Computed values

PET-OMAD-S (machine-learned potential) gives Ta3VPt12 (space group Fmm2) a polycrystalline shear modulus in the Voigt-Reuss-Hill approximation of 102.6 GPa, an E_VRH of 273.3 GPa, a maximum zone-centre phonon frequency ω_max of the modelled cell of 222.1 1/cm, a mixing energy relative to VPt3 and TaPt3 in the Pmmn structure of 3.379 meV/atom, a ν_H of 0.332 and a longitudinal wave velocity of the polycrystalline aggregate of 4.495 km/s.

rVV10 gives InGaSe2 (space group Pmma) a polycrystalline shear modulus in the Voigt-Reuss-Hill approximation of 13.16 GPa, an E_VRH of 34.24 GPa and a ν_H of 0.301.

PET-MAD-S 1.6 (machine-learned potential) gives TiRh6Al5 (space group Cmmm) a polycrystalline shear modulus in the Voigt-Reuss-Hill approximation of 88.74 GPa, an E_VRH of 228.8 GPa, a ν_H of 0.289, a longitudinal wave velocity of the polycrystalline aggregate of 6.044 km/s, a polycrystalline transverse sound velocity of 3.292 km/s and a θ_D from the mean sound velocity of 458.9 K.

SevenNet-l3i5 (machine-learned potential) predicts that Ta5Fe (space group P4/mmm) has a polycrystalline shear modulus in the Voigt-Reuss-Hill approximation of 30.17 GPa, an E_VRH of 86.56 GPa, a C11 of 265.2 GPa, a C12 of 188.2 GPa, a C13 of 206.8 GPa and a C33 of 250.8 GPa.

PET-OMat-S (machine-learned potential) predicts that Hf3AuGa3 (space group C2/m) has a polycrystalline shear modulus in the Voigt-Reuss-Hill approximation of 57.01 GPa, an E_VRH of 148.6 GPa, a ν_H of 0.303, a longitudinal wave velocity of the polycrystalline aggregate of 4.101 km/s, a polycrystalline transverse sound velocity of 2.181 km/s and a θ_D from the mean sound velocity of 273.6 K.

PET-OMAD-S (machine-learned potential) predicts that Ba2Sr2Se3Te (space group I4/mmm) has a polycrystalline shear modulus in the Voigt-Reuss-Hill approximation of 21.79 GPa, an E_VRH of 55.14 GPa, a C11 of 90.19 GPa, a C12 of 12.50 GPa, a C13 of 13.00 GPa and a C33 of 94.83 GPa.

SevenNet-l3i5 (machine-learned potential) predicts that La4B2O4N (space group Cm) has a polycrystalline shear modulus in the Voigt-Reuss-Hill approximation of 46.04 GPa, an E_VRH of 121.8 GPa, a maximum zone-centre phonon frequency ω_max of the modelled cell of 1185 1/cm, a mixing energy relative to La4B2N5 and La4B2O5 in the C2/m structure of -34.09 meV/atom, a ν_H of 0.322 and a longitudinal wave velocity of the polycrystalline aggregate of 5.085 km/s.

PET-OMAD-S (machine-learned potential) gives PtZn7 (space group Fm-3m) a polycrystalline shear modulus in the Voigt-Reuss-Hill approximation of 23.36 GPa, an E_VRH of 65.49 GPa, a C11 of 128.9 GPa, a C12 of 101.8 GPa, a C44 of 33.62 GPa and a ν_H of 0.402.

DFT (PBEsol) predicts that SnSi3Ge4C8 (space group Fmm2) has a polycrystalline shear modulus in the Voigt-Reuss-Hill approximation of 150.8 GPa, an E_VRH of 358.2 GPa, a maximum zone-centre phonon frequency ω_max of the modelled cell of 819.6 1/cm, a mixing energy relative to SiGeC2 and SnGeC2 in the P-4m2 structure of 10.76 meV/atom, a ν_H of 0.188 and a H_V (empirical estimate) of 22.77 GPa.

DFT (PBEsol) predicts that Ga7P3As2Sb2 (space group Cm) has a polycrystalline shear modulus in the Voigt-Reuss-Hill approximation of 42.33 GPa, an E_VRH of 105.3 GPa, a ν_H of 0.244 and a H_V (empirical estimate) of 6.392 GPa.

PET-OMAD-S (machine-learned potential) gives Ge7C (space group P-43m) a polycrystalline shear modulus in the Voigt-Reuss-Hill approximation of 43.22 GPa, an E_VRH of 110.2 GPa, a maximum zone-centre phonon frequency ω_max of the modelled cell of 507.7 1/cm, a mixing energy relative to C and Ge in the Fd-3m structure of 264.1 meV/atom, a ν_H of 0.275 and a H_V (empirical estimate) of 6.526 GPa.

MACE-MPA-0 (machine-learned potential) gives Co2Pd4Ni5 (space group C2/m) a polycrystalline shear modulus in the Voigt-Reuss-Hill approximation of 76.42 GPa, an E_VRH of 201.9 GPa, a ν_H of 0.321, a longitudinal wave velocity of the polycrystalline aggregate of 5.401 km/s, a polycrystalline transverse sound velocity of 2.772 km/s and a θ_D from the mean sound velocity of 396.1 K.